First-principles data

cyclo-[C(C(CH3)2)CHCHC(CH3)(O)CHCH] on Ru(10-11) by rev-vdW-DF2 => d(C_ads–Ru_surf), shortest 2.14 Å, d(O_ads–Ru_surf), shortest 2.04 Å, longest carbon-carbon bond length in the adsorbate 1.53 Å, internal C-O bond length of the adsorbate 1.46 Å